amorphous indium zinc oxide with an atomic In:Zn ratio of 1:1, Zn atom (bonded to 4 O at 1.90 to 2.03 Å), quenched structure 2, no defects | LAK on r2SCAN geometries (remark: such values missed their lab check; a learned potential made the glass) | ⁶⁷Zn C_Q: 14.9 MHz
amorphous InGaZnO4 (cooled at 270 K/ps), Zn atom (with a share of the trapped electrons; neighbours O at 1.91, 2.00 and 2.36 Å; nearest metal Zn at 2.50 Å; 1.67 Å from the defect) at an O vacancy holding one H (charge -1; as H on metal; the missing O was bonded to 1 In, 1 Ga and 2 Zn; nearest metals Zn at 1.7 Å, Zn at 1.8 Å, Ga at 1.8 Å, In at 2.6 Å and Zn at 3.3 Å) | DFT-r2SCAN (remark: such values missed their lab check; a learned potential made the glass; it may ionize in a larger cell; metals trap two of the electrons, and in HSE06 such forms are almost never as stable as charge +1) | ⁶⁷Zn C_Q: 32.4 MHz | EFG tensor asymmetry: 0.76
amorphous InGaZnO_x (In/Ga/Zn molar ratio 2/3/1), Zn atom (bonded to 4 O at 1.98 to 1.99 Å), quenched structure 2, no defects | DFT-r2SCAN (remark: such values missed their lab check; a learned potential made the glass) | ⁶⁷Zn C_Q: 3.0 MHz | EFG tensor asymmetry: 0.50
amorphous InGaZnO_x (In/Ga/Zn molar ratio 1/4/1), Zn atom (bonded to 5 O; to 4 O without the defect; 3.70 Å from the defect) at an O vacancy holding one H (charge -1; as H on metal; the missing O was bonded to 3 Ga; nearest metals Ga at 1.8 Å, Ga at 2.0 Å, Ga at 2.3 Å, In at 2.8 Å and Ga at 2.9 Å) | DFT-r2SCAN (remark: such values missed their lab check; a learned potential made the glass; metals trap two of the electrons, and in HSE06 such forms are almost never as stable as charge +1; includes a lasting rearrangement of the glass) | ⁶⁷Zn C_Q: 27.3 MHz | EFG tensor asymmetry: 0.66
amorphous indium zinc oxide with an atomic In:Zn ratio of 1:3, Zn atom (neighbours O at 1.93, 1.94 and 2.04 Å; H at 1.59 Å; nearest metal Zn at 2.64 Å; 1.59 Å from the defect) at an O vacancy holding two H (charge 0; as two H on metals; the missing O was bonded to 2 In and 2 Zn; nearest metals Zn at 1.9 Å, Zn at 2.3 Å, In at 2.4 Å, In at 2.6 Å and Zn at 2.7 Å) | HSE06 on r2SCAN geometries (remark: such values missed their lab check; a learned potential made the glass; includes a lasting rearrangement of the glass) | ⁶⁷Zn C_Q: 18.4 MHz | EFG tensor asymmetry: 0.82
amorphous InGaZnO_x (In/Ga/Zn molar ratio 5/1/6), Zn atom (bonded to 5 O; 3.77 Å from the defect) at an O vacancy holding one H (charge -1; as H on metal; the missing O was bonded to 1 In, 1 Ga and 2 Zn; nearest metals Zn at 2.0 Å, In at 2.1 Å, Zn at 2.3 Å, Ga at 2.4 Å and Zn at 2.9 Å) | DFT-r2SCAN (remark: such values missed their lab check; a learned potential made the glass; it may ionize in a larger cell; metals trap two of the electrons, and in HSE06 such forms are almost never as stable as charge +1; the sign means little, as η is near 1) | ⁶⁷Zn C_Q: -23.0 MHz | EFG tensor asymmetry: 0.98
amorphous indium zinc oxide with an atomic In:Zn ratio of 1:5, Zn atom (bonded to 4 O; 3.22 Å from the defect) at interstitial H (charge -1; as a hydroxyl; nearest metals Zn at 2.4 Å, Zn at 2.4 Å, Zn at 2.6 Å, Zn at 2.8 Å and Zn at 2.9 Å) | LAK on r2SCAN geometries (remark: such values missed their lab check; a learned potential made the glass; it may ionize in a larger cell; metals trap two of the electrons, and in HSE06 such forms are almost never as stable as charge +1; includes a lasting rearrangement of the glass) | ⁶⁷Zn C_Q: 28.6 MHz
amorphous InGaZnO_x (In/Ga/Zn molar ratio 1/1/4), Zn atom (bonded to 4 O at 1.89 to 2.01 Å), quenched structure 1, no defects | LAK on r2SCAN geometries (remark: such values missed their lab check; a learned potential made the glass) | ⁶⁷Zn C_Q: 12.8 MHz
amorphous InGaZnO_x (In/Ga/Zn molar ratio 1/3/6), Zn atom (bonded to 4 O; 2.23 Å from the defect) at an O vacancy (charge +2; the missing O was bonded to 2 In, 1 Ga and 1 Zn; nearest metals In at 2.0 Å, Zn at 2.2 Å, Ga at 2.3 Å, In at 2.7 Å and Zn at 3.3 Å) | HSE06 on r2SCAN geometries (remark: such values missed their lab check; a learned potential made the glass; includes a lasting rearrangement of the glass) | ⁶⁷Zn C_Q: 24.1 MHz
amorphous In-Ga-Zn oxide (In:Ga:Zn = 1:1:2), Zn atom (bonded to 4 O; 3.22 Å from the defect) at an O vacancy holding two H (charge +2; as one H on metal and a hydroxyl; the missing O was bonded to 1 In and 3 Zn; nearest metals Zn at 2.0 Å, Zn at 2.0 Å, In at 2.1 Å, Zn at 2.4 Å and Zn at 3.6 Å) | HSE06 on r2SCAN geometries (remark: such values missed their lab check; a learned potential made the glass) | ⁶⁷Zn C_Q: -19.2 MHz
amorphous Ga-Zn oxide (Ga:Zn = 1:5), Zn atom (bonded to 4 O; 3.54 Å from the defect) at an O vacancy (charge +2; the missing O was bonded to 4 Zn; nearest metals Zn at 2.1 Å, Zn at 2.3 Å, Zn at 2.3 Å, Zn at 2.4 Å and Zn at 2.9 Å) | DFT-r2SCAN (remark: such values missed their lab check; a learned potential made the glass; the sign means little, as η is near 1) | ⁶⁷Zn C_Q: -26.5 MHz | EFG tensor asymmetry: 0.91
amorphous InGaZnO_x (In/Ga/Zn molar ratio 2/1/2), Zn atom (neighbours O at 1.93, 1.97 and 2.01 Å; H at 1.62 Å; nearest metal Zn at 3.00 Å; 1.62 Å from the defect) at interstitial H (charge -1; as H on metal; nearest metals Zn at 1.6 Å, In at 2.1 Å, Zn at 2.5 Å, Ga at 2.5 Å and Zn at 3.2 Å) | LAK on r2SCAN geometries (remark: such values missed their lab check; a learned potential made the glass; usually not the lowest form at this charge; includes a lasting rearrangement of the glass) | ⁶⁷Zn C_Q: 19.8 MHz | EFG tensor asymmetry: 0.66